DFT results

Task: estimate the hybrid DFT (HSE06) result for interstitial Co in wurtzite GaN (space group P63mc) (in its lowest form at each charge) (remark: not checked against measurements).
Answer: (+2/+1) charge transition level above the VBM at -1.5% hydrostatic volume change 1.081 eV, (+2/+1) charge transition level above the VBM at +1.5% hydrostatic volume change 1.140 eV, (+2/+1) charge transition level above the VBM at -2% biaxial strain in the (001) plane 1.016 eV, (+2/+1) charge transition level above the VBM at +2% biaxial strain in the (001) plane 1.061 eV, Fermi level above E_V at which the stable charge state changes between +2 and +1, at -1% strain under uniaxial stress along [100] 1.058 eV and Fermi level above E_V at which the stable charge state changes between +2 and +1, at +1% strain under uniaxial stress along [100] 1.089 eV

Q: What does hybrid DFT (HSE06) give for a Rh atom occupying a Hf lattice site (RhHf) in baddeleyite-type HfO2 (most stable configuration of each charge state) (remark: the supercell may bias an open shell's anisotropy; not checked against measurements)?
A: The (0/-1) charge transition level above the VBM at -1.5% hydrostatic volume change is 1.833 eV, the (0/-1) charge transition level above the VBM at +1.5% hydrostatic volume change is 1.758 eV, the (0/-1) charge transition level above the VBM at -2% biaxial strain in the (001) plane is 1.996 eV, the (0/-1) charge transition level above the VBM at +2% biaxial strain in the (001) plane is 1.675 eV, the Fermi level above E_V at which the stable charge state changes between 0 and -1, at -1% strain under uniaxial stress along [100] is 1.831 eV and the Fermi level above E_V at which the stable charge state changes between 0 and -1, at +1% strain under uniaxial stress along [100] is 1.733 eV.

Q: What does hybrid DFT (HSE06) give for a vacancy of B in cubic BAs (space group F-43m) (in its lowest form at each charge) (remark: the spin is unsure; not checked against measurements)?
A: The (0/-1) charge transition level above the VBM at -1.5% hydrostatic volume change is 0.718 eV, the (0/-1) charge transition level above the VBM at +1.5% hydrostatic volume change is 0.754 eV, the defect level (0/-1) above E_v with -2% biaxial strain in the (001) plane, in the energetically preferred orientation is 0.385 eV, the defect level (0/-1) above E_v with +2% biaxial strain in the (001) plane, in the energetically preferred orientation is 0.499 eV, the thermodynamic transition level (0/-1) relative to the valence band maximum, uniaxial stress along [110] giving -1% strain, energetically preferred orientation is 0.608 eV and the thermodynamic transition level (0/-1) relative to the valence band maximum, uniaxial stress along [110] giving +1% strain, energetically preferred orientation is 0.660 eV.

Task: estimate the hybrid DFT (HSE06) result for an O vacancy defect complexed with an Al atom occupying a Hf lattice site (VO–AlHf) in ordered Hf0.5Zr0.5O2 (space group Pc) (chemically ordered alloy, most stable configuration at every charge state) (remark: the supercell may bias an open shell's anisotropy; its two charges lie on unlike sites or axes; not checked against measurements).
Answer: (+1/0) charge transition level above the VBM at -1.5% hydrostatic volume change 4.005 eV, (+1/0) charge transition level above the VBM at +1.5% hydrostatic volume change 4.289 eV, (+1/0) charge transition level above the VBM at -2% biaxial strain in the (001) plane 4.056 eV, (+1/0) charge transition level above the VBM at +2% biaxial strain in the (001) plane 4.284 eV, Fermi level above E_V at which the stable charge state changes between +1 and 0, at -1% strain under uniaxial stress along [100] 4.120 eV and Fermi level above E_V at which the stable charge state changes between +1 and 0, at +1% strain under uniaxial stress along [100] 4.172 eV

Task: estimate the hybrid DFT (HSE06) result for an O vacancy defect complexed with a Li atom occupying a Mg lattice site (VO–LiMg) in rock-salt MgO (most stable configuration of each charge state) (remark: the supercell may bias an open shell's anisotropy; not checked against measurements).
Answer: (+1/0) charge transition level above the VBM at -1.5% hydrostatic volume change 3.215 eV, (+1/0) charge transition level above the VBM at +1.5% hydrostatic volume change 3.270 eV, defect level (+1/0) above E_v with -2% biaxial strain in the (001) plane, in the energetically preferred orientation 3.151 eV, defect level (+1/0) above E_v with +2% biaxial strain in the (001) plane, in the energetically preferred orientation 3.284 eV, thermodynamic transition level (+1/0) relative to the valence band maximum, uniaxial stress along [110] giving -1% strain, energetically preferred orientation 3.202 eV and thermodynamic transition level (+1/0) relative to the valence band maximum, uniaxial stress along [110] giving +1% strain, energetically preferred orientation 3.216 eV

Task: estimate the hybrid DFT (HSE06) result for In on a lattice site (InC) in C (space group Fd-3m) (most stable configuration of each charge state).
Answer: (+1/0) charge transition level above the VBM at -1.5% hydrostatic volume change 0.722 eV, (+1/0) charge transition level above the VBM at +1.5% hydrostatic volume change 0.700 eV, defect level (+1/0) above E_v with -2% biaxial strain in the (001) plane, in the energetically preferred orientation 0.666 eV, defect level (+1/0) above E_v with +2% biaxial strain in the (001) plane, in the energetically preferred orientation 0.447 eV and thermodynamic transition level (+1/0) relative to the valence band maximum, uniaxial stress along [110] giving -1% strain, energetically preferred orientation 0.652 eV

Q: What does hybrid DFT (HSE06) give for Mg on Al's site next to interstitial H in wurtzite AlN (space group P63mc) (in its lowest form at each charge) (remark: not checked against measurements)?
A: The (+1/0) charge transition level above the VBM at -1.5% hydrostatic volume change is 0.109 eV, the (+1/0) charge transition level above the VBM at +1.5% hydrostatic volume change is 0.135 eV, the (+1/0) charge transition level above the VBM at -2% biaxial strain in the (001) plane is 0.166 eV, the (+1/0) charge transition level above the VBM at +2% biaxial strain in the (001) plane is 0.063 eV, the thermodynamic transition level (+1/0) relative to the valence band maximum, uniaxial stress along [100] giving -1% strain, energetically preferred orientation is 0.136 eV and the thermodynamic transition level (+1/0) relative to the valence band maximum, uniaxial stress along [100] giving +1% strain, energetically preferred orientation is 0.112 eV.

Q: What does hybrid DFT (HSE06) give for a N atom occupying an O lattice site complexed with a Li atom occupying a Zn lattice site (NO–LiZn) in Ga1 In1 O4 Zn1 (space group P2/m) (cation-ordered structure, lowest-energy configuration for each charge state) (remark: the supercell may bias an open shell's anisotropy; its two charges lie on unlike sites or axes; not checked against measurements)?
A: The (+3/-1) charge transition level above the VBM at -1.5% hydrostatic volume change is 1.250 eV, the (+3/-1) charge transition level above the VBM at +1.5% hydrostatic volume change is 1.367 eV, the (+3/-1) charge transition level above the VBM at -2% biaxial strain in the (001) plane is 1.347 eV, the (+3/-1) charge transition level above the VBM at +2% biaxial strain in the (001) plane is 1.327 eV, the Fermi level above E_V at which the stable charge state changes between +3 and -1, at -1% strain under uniaxial stress along [100] is 1.298 eV and the Fermi level above E_V at which the stable charge state changes between +3 and -1, at +1% strain under uniaxial stress along [100] is 1.321 eV.

Q: What does hybrid DFT (HSE06) give for a Cr atom occupying a Si lattice site (CrSi) in β-Si3N4 (most stable configuration of each charge state) (remark: the supercell may bias an open shell's anisotropy; not checked against measurements)?
A: The (0/-1) charge transition level above the VBM at -1.5% hydrostatic volume change is 2.644 eV, the (0/-1) charge transition level above the VBM at +1.5% hydrostatic volume change is 2.499 eV, the (0/-1) charge transition level above the VBM at -2% biaxial strain in the (001) plane is 2.589 eV, the (0/-1) charge transition level above the VBM at +2% biaxial strain in the (001) plane is 2.528 eV, the thermodynamic transition level (0/-1) relative to the valence band maximum, uniaxial stress along [100] giving -1% strain, energetically preferred orientation is 2.568 eV and the thermodynamic transition level (0/-1) relative to the valence band maximum, uniaxial stress along [100] giving +1% strain, energetically preferred orientation is 2.564 eV.

Q: What does hybrid DFT (HSE06) give for a C-vacancy complex (VSi–CSi) in diamond cubic Si (space group Fd-3m) (most stable configuration of each charge state) (remark: the spin is unsure)?
A: The (+1/0) charge transition level above the VBM at -1.5% hydrostatic volume change is 0.159 eV, the (+1/0) charge transition level above the VBM at +1.5% hydrostatic volume change is 0.265 eV, the defect level (+1/0) above E_v with +2% biaxial strain in the (001) plane, in the energetically preferred orientation is 0.061 eV and the thermodynamic transition level (+1/0) relative to the valence band maximum, uniaxial stress along [110] giving +1% strain, energetically preferred orientation is 0.184 eV.

Task: estimate the hybrid DFT (HSE06) result for a Co atom occupying a Zr lattice site (CoZr) in baddeleyite (ZrO2) (most stable configuration of each charge state) (remark: the supercell may bias an open shell's anisotropy; not checked against measurements).
Answer: (0/-1) charge transition level above the VBM at -1.5% hydrostatic volume change 0.877 eV, (0/-1) charge transition level above the VBM at +1.5% hydrostatic volume change 0.910 eV, (0/-1) charge transition level above the VBM at -2% biaxial strain in the (001) plane 0.974 eV, (0/-1) charge transition level above the VBM at +2% biaxial strain in the (001) plane 0.830 eV, Fermi level above E_V at which the stable charge state changes between 0 and -1, at -1% strain under uniaxial stress along [100] 0.902 eV and Fermi level above E_V at which the stable charge state changes between 0 and -1, at +1% strain under uniaxial stress along [100] 0.878 eV

Task: estimate the hybrid DFT (HSE06) result for a P interstitial (P_i) in zinc-blende GaP (space group F-43m) (most stable configuration of each charge state) (remark: not checked against measurements).
Answer: (0/-1) charge transition level above the VBM at -1.5% hydrostatic volume change 1.234 eV, (0/-1) charge transition level above the VBM at +1.5% hydrostatic volume change 1.229 eV, thermodynamic transition level (0/-1) relative to the valence band maximum, uniaxial stress along [110] giving -1% strain, energetically preferred orientation 1.191 eV and thermodynamic transition level (0/-1) relative to the valence band maximum, uniaxial stress along [110] giving +1% strain, energetically preferred orientation 1.207 eV